Task: estimate the PET-OMAD-S (machine-learned potential) result for a nanosheet of WMo2S3Te3.
Answer: formation energy -0.49 eV atom⁻¹